Calculated properties

We ran r²SCAN on Ga8As7N (space group F-43m, cubic) and found that its net magnetization is 0.00 μB per atom.